Calculated properties

We ran r²SCAN+rVV10 on the francium potassium holmium chloride Fr₂KHoCl₆ (space group Fm3̄m) and found that its formation enthalpy is -2.53 eV per atom.
We ran r2SCAN on Sc₃Zn intermetallic (space group P6₃/mmc) and found that its formation enthalpy is -0.14 eV per atom.